Calculated properties

We ran r2SCAN on a carbon-on-boron substitution in Ru7B3 in P63mc (8.33% C substitution) and found that its density of states within about 0.4 eV of the Fermi energy is 0.816 states/eV per atom.